{"compound": "BaP3", "space_group": "No. 14", "method": "r2SCAN+rVV10", "formation energy [eV/atom]": -0.84}
{"compound": "Sc2TiO5", "space_group": "No. 36", "method": "r²SCAN", "highest mode slope [cm-1/GPa]": 5.3, "highest mode Gruneisen parameter": 1.23, "least Gruneisen parameter of modes from 50 cm-1": -5.0, "bulk modulus [GPa]": 172}
{"compound": "BaCa(HPO4)2", "space_group": "No. 14", "system": "at T = 300 K", "method": "r²SCAN", "frequency below which heat is carried (50%) [cm-1]": 48, "frequency below which heat is carried (90%) [cm-1]": 267}
{"compound": "layered perovskite NaLaTiO4", "system": "holes in the valence band", "method": "HSE06 + spin-orbit coupling", "remark": "The holes are so heavy that they may hop rather than move in bands, which the calculation assumes", "Seebeck coefficient at 300 K (doping 1e+18 per cm³) [μV/K]": 800, "Seebeck coefficient at 300 K (doping 1e+19 per cm³) [μV/K]": 602, "Seebeck coefficient at 300 K (doping 1e+20 per cm³) [μV/K]": 404, "Seebeck coefficient at 300 K (doping 1e+21 per cm³) [μV/K]": 204}
{"compound": "InAlTe3", "space_group": "No. 9", "method": "r2SCAN+rVV10 and r2SCAN", "remark": "signs depend on the cell's orientation", "piezoelectric stress coefficient (e11) [C/m²]": 0.16, "piezoelectric stress coefficient (e12) [C/m²]": -0.13, "piezoelectric stress coefficient (e13) [C/m²]": 0.03, "piezoelectric stress coefficient (e15) [C/m²]": 0.09, "piezoelectric stress coefficient (e24) [C/m²]": -0.01, "piezoelectric stress coefficient (e26) [C/m²]": -0.08}
{"compound": "BaAgScSe2S", "space_group": "No. 63", "method": "r²SCAN", "electronic permittivity": 7.22, "refractive index": 2.69, "birefringence": 0.222, "reflectance below the gap": 0.209, "electronic polarisability [Å³ per formula unit]": 23.7, "highest polar longitudinal frequency [cm-1]": 304}
{"compound": "MnV2Se4", "space_group": "No. 12", "method": "r²SCAN", "highest phonon frequency [cm-1]": 310, "highest longitudinal phonon frequency at gamma [cm-1]": 310, "mean phonon frequency [cm-1]": 169, "Debye temperature of the mean phonon frequency [K]": 325, "widest phonon gap [cm-1]": 20, "zero point energy [meV/atom]": 31.5}
{"compound": "BaAg2HfS4", "space_group": "No. 23", "method": "r2SCAN+rVV10 and r2SCAN", "remark": "signs depend on the cell's orientation", "piezoelectric stress coefficient (e14) [C/m²]": 0.12, "piezoelectric stress coefficient (e25) [C/m²]": 0.24, "piezoelectric stress coefficient (e36) [C/m²]": 0.12}
{"compound": "tungsten difluoride dioxide", "space_group": "No. 26", "system": "conduction-band electrons", "method": "HSE06 + spin-orbit coupling", "Seebeck coefficient at 600 K (doping 1e+18 per cm³) [μV/K]": -610, "Seebeck coefficient at 600 K (doping 1e+19 per cm³) [μV/K]": -412, "Seebeck coefficient at 600 K (doping 1e+20 per cm³) [μV/K]": -214, "Seebeck coefficient at 600 K (doping 1e+21 per cm³) [μV/K]": -46}
{"compound": "Ba2SrIn2As4", "space_group": "No. 12", "method": "r2SCAN+rVV10", "highest phonon frequency [cm-1]": 231, "highest longitudinal phonon frequency at gamma [cm-1]": 231, "mean phonon frequency [cm-1]": 115, "Debye temperature of the mean phonon frequency [K]": 220, "widest phonon gap [cm-1]": 8, "zero point energy [meV/atom]": 21.4}
{"compound": "dimolybdenum nitride", "space_group": "No. 59", "method": "r²SCAN", "root mean square Fermi speed [×10⁶ m/s]": 0.51, "coupling weighted logarithmic mean phonon energy [meV]": 26, "coupling weighted root mean square phonon energy [meV]": 33, "lambda times mean square phonon energy [meV²]": 480, "phonon energy below which half of lambda lies [meV]": 25, "highest phonon energy [meV]": 79}
{"compound": "HoAl3C3", "space_group": "No. 194", "method": "r²SCAN", "remark": "has imaginary modes", "most imaginary phonon frequency [cm-1]": -99}
{"compound": "CaTe3O8", "space_group": "C2/c", "method": "r²SCAN", "rms displacement along one axis at 0 K (Ca) [Å]": 0.048, "rms displacement along one axis at 0 K (Te) [Å]": 0.032, "rms displacement along one axis at 0 K (O) [Å]": 0.057}
{"compound": "Bi4VTe7", "space_group": "No. 164", "system": "at T = 300 K", "method": "r2SCAN+rVV10", "lattice thermal conductivity (a) [W/(m K)]": 2.0, "lattice thermal conductivity (b) [W/(m K)]": 2.0, "lattice thermal conductivity (c) [W/(m K)]": 0.49}
{"compound": "Bi2Ge2S5", "space_group": "No. 164", "method": "HSE06 + spin-orbit coupling", "undoped carriers of each sign (300 K) [per cm³]": 1.1e+14, "undoped carriers of each sign (600 K) [per cm³]": 1.7e+17, "undoped carriers of each sign (900 K) [per cm³]": 2.7e+18}
{"compound": "BaSrCu2Se2F2", "space_group": "No. 99", "method": "r²SCAN", "elastic constant (C11) [GPa]": 120, "elastic constant (C12) [GPa]": 28.8, "elastic constant (C13) [GPa]": 48.2, "elastic constant (C33) [GPa]": 81.4, "elastic constant (C44) [GPa]": 11.6, "elastic constant (C66) [GPa]": 21.2}
{"compound": "Ca3TeSe2", "space_group": "No. 164", "method": "r2SCAN+rVV10", "rms displacement at 298 K (Ca, c) [Å]": 0.099, "rms displacement at 298 K (Ca, perpendicular to c) [Å]": 0.098, "rms displacement at 298 K (Te, c) [Å]": 0.091, "rms displacement at 298 K (Te, perpendicular to c) [Å]": 0.093, "rms displacement at 298 K (Se, c) [Å]": 0.093, "rms displacement at 298 K (Se, perpendicular to c) [Å]": 0.092}
{"compound": "Th2B2C3", "space_group": "No. 58", "method": "r²SCAN", "theoretical band gap [eV]": 0.00}
{"compound": "zeolite Li-ABW (LiAlSiO4·H2O)", "method": "r²SCAN", "rms displacement at 298 K (H, a) [Å]": 0.236, "rms displacement at 298 K (H, b) [Å]": 0.241, "rms displacement at 298 K (H, c) [Å]": 0.287, "rms displacement at 298 K (Si, a) [Å]": 0.075, "rms displacement at 298 K (Si, b) [Å]": 0.073, "rms displacement at 298 K (Si, c) [Å]": 0.070}
{"compound": "Ca2Ga2Se2S3", "space_group": "P-3m1", "method": "r2SCAN and r2SCAN+rVV10", "static dielectric constant": 9.8}
{"compound": "Ca2AgScTe4", "space_group": "No. 10", "method": "r2SCAN + spin-orbit coupling", "remark": "The undoped crystal's own electrons and holes change the coefficient by 10 μV/K or more up to 10¹⁹ per cm³ at 600 K and up to 10²⁰ at 900 K, and the second set's often at heavier doping and lower temperature too. Those values, of which some even have their sign reversed, hang on the gap, and on giving electrons and holes the same relaxation time. r2SCAN usually makes a gap too narrow. HSE06 gives these bands a gap of 0.77 eV", "undoped Seebeck coefficient (third, 300 K) [μV/K]": 553, "undoped Seebeck coefficient (third, 600 K) [μV/K]": 385, "undoped Seebeck coefficient (third, 900 K) [μV/K]": 310}
{"compound": "ZnGaAsS", "space_group": "No. 160", "method": "r²SCAN", "elastic constant (C11) [GPa]": 140, "elastic constant (C12) [GPa]": 45.4, "elastic constant (C13) [GPa]": 36.6, "elastic constant (C33) [GPa]": 149, "elastic constant (C44) [GPa]": 35.8, "elastic constant (C14) [GPa]": -12.8}
{"compound": "L12 NbRu3", "method": "r²SCAN", "mean phonon frequency (Nb) [cm-1]": 150, "mean phonon frequency (Ru) [cm-1]": 155}
{"compound": "Zn2TeSe", "space_group": "No. 8", "method": "r2SCAN + spin-orbit coupling", "undoped conductivity over relaxation time (best conducting, 900 K) [×10¹⁸ per Ω m s]": 0.00047, "undoped conductivity over relaxation time (second, 900 K) [×10¹⁸ per Ω m s]": 0.00040, "undoped conductivity over relaxation time (third, 900 K) [×10¹⁸ per Ω m s]": 0.00036}